Calculated properties

Compound & Symmetry & Case & Functional & Remark & Result \\
\hline
a Ge dangling bond (backed by two Si and one Ge) near the interface of SiO2 on relaxed Si0.25Ge0.75(001) & - & 1.4 Å into the Si0.25Ge0.75 from interface 1, total charge 0, reaction: Ge• + NH3 → Ge-NH2 + H & r2SCAN & one path at one site in one model; the released atom ends up bonded, not free; an end point may not be fully relaxed; the products have a lower arrangement; not checked against measurements & reverse barrier 0.71 eV \\
single interstitial Bi atom in a-Cu50Ta50 & - & relaxation started from the biggest holes in the network, averaged over sites & PBEsol on r2SCAN geometries & the same calculation in r2SCAN missed its lab check; a learned potential made the glass; other atoms move most in some hops; single hops understate the barrier to diffusion & barrier of the easiest single hop 1.04 eV \\
InN & - & arsenic substituting for nitrogen, charge-neutral & r2SCAN & - & distance from As to In (the 3 nearest In) 2.49 Å; stretching force constant between As and In (the 3 nearest In) 9.1 eV/Å²; distance from As to In (the 4th nearest In) 2.51 Å; stretching force constant between As and In (the 4th nearest In) 8.3 eV/Å² \\
a-InZnO (In:Zn = 5:1) & - & O atom (bonded to 4 In; 3.65 Å from the defect) at interstitial H (charge +1; as a hydroxyl; nearest metals Zn at 2.5 Å, In at 2.6 Å, In at 2.6 Å, In at 3.0 Å and Zn at 3.2 Å) & LAK on r2SCAN geometries & such values missed their lab check; a learned potential made the glass; the sign means little, as η is near 1 & quadrupole coupling C_Q of ¹⁷O 1.18 MHz \\
Os2Al3 & I4/mmm & free-standing 0.22 nm thick (110) film, 1 atomic layer & RPBE on rescaled r2SCAN geometries & - & density of states at the Fermi level 0.729 states/(eV atom) \\
amorphous Ga-Zn oxide (Ga:Zn = 1:2) & - & O atom (neighbours Zn at 1.85 Å (which has 3 O), Ga at 1.87 Å (4 O), Ga at 1.91 Å (4 O); 1.99 Å from the defect) at an O vacancy (charge +2; the missing O was bonded to 1 Ga and 2 Zn; nearest metals Zn at 1.8 Å, Ga at 1.9 Å, Zn at 2.2 Å, Ga at 3.1 Å and Zn at 3.4 Å) & r2SCAN & such values missed their lab check; a learned potential made the glass; includes a lasting rearrangement of the glass & quadrupole coupling C_Q of ¹⁷O 5.92 MHz; field-gradient asymmetry η 0.16 \\
first transition state in the aqueous cleavage of the Si-O bond of SiF-O at a corner of the cube Si8O12, whose other corners bear H (a cluster model of SiO2) by acid hydrolysis with H3O⁺ & - & 3 further explicit waters, etchant at 1 mol/L, associative path; at this point: Si-O forms & B3LYP-D4/C-PCM & - & Si-O distance (bond to the leaving group) 1.693 Å; magnitude of the imaginary frequency 125 cm-1; Si-O distance (forming bond) 2.256 Å; angle between the forming bond and the bond to the leaving group 172 degrees \\
diamond cubic Si & Fd-3m & Zn on Si's site next to Zn on Si's site, net spin 1 μB at charge -1 and 0 μB at charge -2 & HSE06 & - & transition level above valence band (-1/-2) 0.57 eV; transition level below conduction band (-1/-2) 0.57 eV \\
amorphous In-Ga-Zn oxide (In:Ga:Zn = 1:3:6) & - & O atom (bonded to 1 In and 2 Ga; 3.85 Å from the defect) at an O vacancy (charge +2; the missing O was bonded to 1 Ga and 3 Zn; nearest metals Zn at 2.2 Å, Ga at 2.3 Å, Zn at 2.5 Å, Zn at 2.6 Å and Ga at 3.1 Å) & r2SCAN & such values missed their lab check; a learned potential made the glass; includes a lasting rearrangement of the glass & quadrupole coupling C_Q of ¹⁷O 4.86 MHz; field-gradient asymmetry η 0.33 \\
amorphous mixed oxide of indium, gallium and zinc in the atomic proportions 3:2:1 & - & In atom (bonded to 6 O; 3.12 Å from the defect) at an O vacancy holding one H (charge +1; as H on metal; the missing O was bonded to 2 In, 1 Ga and 1 Zn; nearest metals Ga at 1.9 Å, Zn at 2.1 Å, In at 2.3 Å, In at 2.7 Å and In at 3.2 Å) & r2SCAN & not checked against measurements; a learned potential made the glass; without the cell's charged background, about 0.2 eV higher per unit of positive charge; with the core hole its sign may differ & initial-state In 1s binding-energy shift (relative to its element's mean in the defect-free film) 0.69 eV; initial-state In 1s binding-energy shift (relative to the same atom without the defect) 0.10 eV \\
aqueous-phase conversion of [Y(C2O4)(H2O)7]⁺ to [Y(C2O4)(OH)(H2O)5] with release of H2O and H⁺ & - & ligand, in any protonation state: oxalate & ωB97M-V/C-PCM//B3LYP-D4 with no outer waters and a literature proton hydration energy & the same calculation in ωB97M-V/SMD missed its lab check & pKa at 25 °C 4.5 \\
monoclinic HfO2 & P21/c & lanthanum substituting for hafnium complexed with carbon substituting for oxygen, 4-coordinate O site, mean O–Hf bond length 2.20 Å, spin-only moments 0 μB (charge -1) and 1 μB (charge -2), charge -2 in a higher-lying local minimum & HSE06 & - & mass-weighted displacement ΔQ between the charge states (-1/-2) 5.68 amu^½ Å; largest displacement of an atom between the charge states (-1/-2) 0.53 Å \\
GaN & - & lithium substituting for gallium, charge -2, C3v symmetry, local vibrational mode: the 2nd highest of 7, mostly of atoms other than the defect's Li & r2SCAN & may lie within the host's longitudinal optical band & share of the mode's kinetic energy (on an N 2.02 Å from the defect's Li, the highest in share of 3 such) 0.23; share of the mode's kinetic energy (on an N 2.02 Å from the defect's Li, the 2nd highest in share of 3 such) 0.23; share of the mode's kinetic energy (on an N 2.02 Å from the defect's Li, the 3rd highest in share of 3 such) 0.23 \\
NO adsorption complex on clean Al(111) & - & coverage 0.91 per nm², reacted: split into N (on Al) and O (on Al), 1 N-O bond opened & rev-vdW-DF2 & the same calculation in r2SCAN+rVV10 missed its lab check; other products may be lower & reactive adsorption energy from the gas (negative if exothermic) -7.11 eV \\
gas-phase proton-transfer reaction SiBr4 + (CH3)3CNH2 → SiBr3NHC(CH3)3 + HBr & - & - & ωB97X-D3(BJ) & - & Si-N distance (new bond in the first product) 1.68 Å; Si-N Mayer bond order (new bond in the first product) 1.34; Hirshfeld charge on the Si in the first product 0.32 e; H-Br distance (new bond in the second product) 1.42 Å; H-Br Mayer bond order (new bond in the second product) 0.99 \\
HfZrO4 & Pc & W on Hf's site next to interstitial O, polar orthorhombic phase, Hf and Zr in alternate (001) planes, charge -2, spin 1, about C1 symmetry, nucleus: Hf with 7 O at 2.04 to 2.25 Å, 3.59 Å from the atom with the most spin & r2SCAN on HSE06 geometries & - & net spin on the atom (in its Voronoi cell) 0.004 electrons \\
a-Al3O3N & - & reaction Al-N + NH3 → Al-NH2 + H-N of one molecule with one Al-N bond, at one 2.04 Å bond picked for a low transition state, with the attacked Al bonded to 1 O and 3 N, and the leaving N to 4 Al at angles of 107°, 110° and 112° to the bond, before the molecule comes & r2SCAN+rVV10 & a learned potential made the glass & Bader charge of the attacked Al 2.42 e; Bader charge of the leaving N -2.37 e \\
corundum-type Ga2O3 & - & arsenic substituting for oxygen & DD-RSH-CAM & - & displacement of the As atom from the lattice site (charge +7) 2.07 Å \\
uncharged aqueous species [Sn(CH2N5)(CH3N5)(OH)] & - & distorted trigonal pyramidal, singlet, ligand bound by 2 ring N, protonated at ring N; ligand, in any protonation state: 5-aminotetrazolate & ωB97M-V/SMD//B3LYP-D4 with no outer waters & - & lowest Wiberg bond order from Sn to the ligand's ring N 0.41; highest Wiberg bond order from Sn to the ligand's ring N 0.49; Wiberg bond order from Sn to hydroxide 0.61 \\
N vacancy near the pseudomorphic Al0.5Ga0.5N/GaN(0001) interface & - & d = 6.1 Å into Al0.5Ga0.5N from interface 1, (0001) Ga-face of GaN abutting Al0.5Ga0.5N, NN: 2 Al + 2 Ga & TASK & one site in one model; shallow levels aren't counted & stable charge with the Fermi level at the VBM of GaN 1 e; stable charge with the Fermi level at the CBM of GaN 0.00 e \\
the aqueous cleavage of the Si-N bond of Si(NH2)F2-N(SiH3)2 (a cluster model of silicon nitride) by water (helped by NH3) & - & 3 further explicit waters, etchant at 1 mol/L, associative path & ωB97M-V/SMD//B3LYP-D4 & this method missed its lab check; in ωB97M-V/SMD it lies below a neighboring minimum, so is no barrier from that side & Gibbs energy of the second transition state relative to the separated reactants (2 H transfers, 25 °C) 21.9 kJ/mol; Gibbs energy of the fifth transition state relative to the separated reactants (H transfer, 25 °C) -21.7 kJ/mol \\
a-La2Si2O7 & - & reaction La-O + HBr → La-Br + H-O of one molecule with one La-O bond, at one representative 2.46 Å La–O bond, attacked La coordinated by 6 O, leaving O by 1 Si and 2 La at 120° and 132° to that bond & r2SCAN+rVV10 & this method missed its lab check on reaction energies; a learned potential made the glass; other bonds change too; the search is unsure in glasses with a metal; the molecule falls apart with no barrier; includes a lasting rearrangement of the glass & free energy of reaction (each gas at 1 bar, 25 °C) 0.65 eV; free energy of reaction (each gas at 1 bar, 400 °C) 1.25 eV; free energy of reaction (each gas at 1 bar, 900 °C) 2.04 eV \\
gaseous W(C2H4)(CO)4 & - & name: tetracarbonyl(ethylene)tungsten & G0W0@ωB97X-D3(BJ)//ωB97X-D3(BJ) & not checked against measurements & binding energy of occupied level 1 (counted from the highest, with levels of like energy grouped) 7.7 eV; binding energy of occupied level 2 (counted from the highest, with levels of like energy grouped) 8.0 eV; binding energy of occupied level 3 (counted from the highest, with levels of like energy grouped) 8.7 eV; binding energy of occupied level 4 (counted from the highest, with levels of like energy grouped) 11.4 eV; binding energy of occupied level 5 (counted from the highest, with levels of like energy grouped) 13.6 eV; binding energy of occupied level 6 (counted from the highest, with levels of like energy grouped) 13.9 eV \\
a-InGaO (In:Ga = 1:5) & - & O atom (of a hydroxyl; neighbours Ga at 1.88 Å (which has 5 O), Ga at 1.88 Å (4 O); H at 0.971 Å; 0.97 Å from the defect) at interstitial H (charge +1; as a hydroxyl; nearest metals Ga at 2.4 Å, Ga at 2.5 Å, Ga at 2.7 Å, Ga at 2.7 Å and In at 3.5 Å), spectral broadening 1 eV, measured ZnO peak used as the energy calibration standard & r2SCAN with a full core hole & not checked against measurements; a learned potential made the glass; includes a lasting rearrangement of the glass & peak cross-section of the O K-edge absorption (the only peak) 1.68 Mb \\
surface step CHNH* → CH* + NH* on Al-terminated ZrAl3(110) with the D0₂₃ structure & - & - & RPBE//rev-vdW-DF2 & - & activation barrier from the adsorbed reactant 0.82 eV \\
SiC & P63mc & recoiling C atom, 4H polytype, on one of the polytype's inequivalent sites, bonded to 4 Si, 192-atom cell at 0 K, kicked about 3° off [0001], 68° from pointing at a bonded neighbour, on a line that passes 0.2 Å from the Si atom 3.1 Å ahead, one trajectory after a recoil of 97.2 eV & HSE06 on r2SCAN geometries & not checked against measurements & potential energy over the perfect crystal's (at the trajectory's highest frame) 75.52 eV \\
single-layer MoS2 with an amorphous SiO2 overlayer & - & Si atom (bonded to 3 O at 1.61 to 1.65 Å and 1 Si at 2.43 Å; 1.4 Å from the defect's centre; 7.1 Å into the amorphous SiO2 from the other interface) at an O vacancy (charge 0; 7.6 Å into the amorphous SiO2 from the interface) in a stack & PBEsol ΔSCF on HSE06+D3(BJ) geometries & atoms' shifts narrowly missed their lab check; one small model of the interface; the frozen core made Si's shifts 12% too large in test molecules & core-level Si 2p binding-energy shift (relative to the mean line inside the amorphous SiO2 without the defect) -0.66 eV; initial-state part of the Si 2p shift (relative to the mean line inside the amorphous SiO2 without the defect) -0.17 eV; final-state (screening) part of the Si 2p shift (relative to the mean line inside the amorphous SiO2 without the defect) -0.49 eV \\
Co2MoB4 & Immm & monocrystalline, zero surface specularity, mean over crystallographic orientations & PBEsol + a Boltzmann size-effect model & not checked against measurements; its bulk resistivity comes from a calculation that missed its lab check & square-wire resistivity at 295 K (5 nm wide) 42.9 μΩ cm; square-wire resistivity at 295 K (10 nm wide) 27.0 μΩ cm; square-wire resistivity at 295 K (20 nm wide) 18.8 μΩ cm; square-wire resistivity at 295 K (50 nm wide) 13.9 μΩ cm \\
amorphous mixed oxide of indium, gallium and zinc in the atomic proportions 2:1:2 & - & O atom (bonded to 1 In and 3 Zn; 3.35 Å from the defect) at interstitial H (charge +1; as a hydroxyl; nearest metals Zn at 2.5 Å, In at 2.6 Å, In at 2.7 Å, Zn at 2.9 Å and In at 3.1 Å) & LAK on r2SCAN geometries & such values missed their lab check; a learned potential made the glass & quadrupole coupling C_Q of ¹⁷O -3.23 MHz \\
gaseous Zn(OSiMe3) & - & name: (trimethylsiloxo)zinc & G0W0@ωB97X-D3(BJ)//ωB97X-D3(BJ) & not checked against measurements & binding energy of occupied level 1 (counted from the highest, with levels of like energy grouped) 8.6 eV; binding energy of occupied level 2 (counted from the highest, with levels of like energy grouped) 10.0 eV; binding energy of occupied level 3 (counted from the highest, with levels of like energy grouped) 10.2 eV; binding energy of occupied level 4 (counted from the highest, with levels of like energy grouped) 11.6 eV; binding energy of occupied level 5 (counted from the highest, with levels of like energy grouped) 12.5 eV; binding energy of occupied level 6 (counted from the highest, with levels of like energy grouped) 12.8 eV \\
a free-standing (10-10) film of 6 cation layers cut from wurtzite (P63mc) ZnO & - & 2×1 cell, bare, doped with 1 Ca for Zn per 34 Å² cell, dopants in the second cation layer & r2SCAN on r2SCAN+rVV10 geometries & not checked against measurements & solution energy (taking up rock-salt CaO and giving off wurtzite ZnO) 0.556 eV per Ca; change on doping in the vacuum-level step (face near the dopants minus far face) 0.22 eV \\
hexagonal La2O3(0001) with no adsorbates & - & etch step SOCl2(g) → Cl (on 2 La) + SOCl (on 1 La and 1 O), with the surface's La-O formed (SOCl2 breaking its S-Cl bond), computational cell spanning 1.20 nm² in the surface plane & r2SCAN+rVV10 & the saddle covers only a later part of the step & change in the cell's outward dipole (at the transition state, from the surface before the step) -1.23 e Å \\